First-principles data

| Formula | Space group | Functional | Remark | CBM effective mass [m_0] |
|---|---|---|---|---|
| Cd3Be3S2Se4 | P3m1 | HSE06 | - | 0.22 |
| K2AlGaSe4 | I-4 | r2SCAN | - | 0.31 |
| Rb2AsCl5 | I4mm | MGGAC | doubtful | 1.64 |
| Li2CdSnSeSTe2 | Cm | PBEsol | doubtful | 0.24 |
| BaAg2SiS4 | I222 | r2SCAN | - | 0.28 |
| CdMg5S5Se | P3m1 | r2SCAN-L | - | 0.31 |
| FrK3F4 | Cmmm | r2SCAN+SOC | - | 0.46 |
| BeHgS2 | Pmc2_1 | PBEsol | - | 0.18 |
| Na2CaPbBr6 | R3 | PBEsol | - | 1.14 |
| AgInRuH6 | P312 | HSE06 | - | 0.58 |
| LaAlSeS | Pm | LDA | doubtful: the gap is so narrow that the bands may be inverted | 0.44 |
| Rb2Li2SnO4 | C2/m | r2SCAN | - | 0.41 |
| CsHSe | I4mm | TM | - | 0.41 |
| K2MgSiTe4 | I-4 | PBEsol | - | 0.95 |
| LiGaS2 | I-42d | BEEF-vdW | - | 0.39 |
| Be4SO3 | P-43m | r2SCAN | - | 0.46 |
| RbFeO6Cl | P312 | r2SCAN+rVV10 | doubtful | 4.97 |
| BaCdOS | P63mc | r2SCAN | - | 0.27 |
| LiHfRhSn | F-43m | LDA | - | 2.84 |
| RbKZn2P2 | P-3m1 | PBEsol | - | 0.14 |
| Lu2NbPO8 | P-42m | mBEEF | - | 2.55 |
| Ba2MnH7 | Cm | r2SCAN | - | 1.28 |
| Be3Cd2Zn2Se7 | R3m | r2SCAN | - | 0.18 |
| In2Ga5N7 | R3m | HSEsol | - | 0.17 |
| Ba3Zn2O5 | Immm | r2SCAN | doubtful: two programs disagree under PBEsol | 0.41 |
| YAgOS | R-3m | r2SCAN | - | 0.45 |
| CaYAgSe3 | Cmcm | PBEsol | - | 0.91 |
| Na2Mg2PSb | P4mm | PBEsol | - | 0.20 |
| BiGaSeO6 | P312 | r2SCAN+D3(BJ) | - | 0.77 |
| CaHgF4 | P4/mmm | AK13 | - | 0.82 |
| SrAs2Se2S2 | P1 | r2SCAN+D3(BJ)-ATM | - | 0.35 |
| MgBePN3 | Cm | LDA | - | 0.52 |